Calculated properties

rhombohedral AlInSb2 (R3m) by HSE06@PBE => calculated Eg 0.78 eV